Calculated properties

Al-terminated Ni₂Al₃(101̄1) with an adsorbed I atom; r2SCAN+rVV10//rev-vdW-DF2 (remark: the same calculation in rev-vdW-DF2 missed its lab check on binding energies); ΔG_ads (harmonic approximation, 200 °C, 10 Pa) -2.47 eV; ΔG_ads (harmonic approximation, 300 °C, 10 Pa) -2.27 eV; ΔG_ads (harmonic approximation, 400 °C, 10 Pa) -2.07 eV
cyclo[C(CO)CHCHCHCH] adsorbed on Rh(100); optB88-vdW//rev-vdW-DF2 (remark: the same calculation in rev-vdW-DF2 missed its lab check on binding energies); ΔG_ads (harmonic approximation, 200 °C, 10 Pa) -2.40 eV; ΔG_ads (harmonic approximation, 300 °C, 10 Pa) -2.11 eV; ΔG_ads (harmonic approximation, 400 °C, 10 Pa) -1.82 eV
AlH2(iPr-amd) adsorbed on Co(0001), iPr-amd: N,N'-diisopropylacetamidinate; rev-vdW-DF2 (remark: this method missed its lab check on binding energies); ΔG_ads (harmonic approximation, 300 °C, 10 Pa) -0.32 eV; ΔG_ads (harmonic approximation, 400 °C, 10 Pa) -0.01 eV
Hacac adsorbed on Al/Cu-terminated η2-CuAl(001) (axes b < c < a), Hacac: acetylacetone (enol); optB88-vdW//rev-vdW-DF2 (remark: the same calculation in rev-vdW-DF2 missed its lab check on binding energies); ΔG_ads (harmonic approximation, 200 °C, 10 Pa) -1.09 eV; ΔG_ads (harmonic approximation, 300 °C, 10 Pa) -0.78 eV; ΔG_ads (harmonic approximation, 400 °C, 10 Pa) -0.47 eV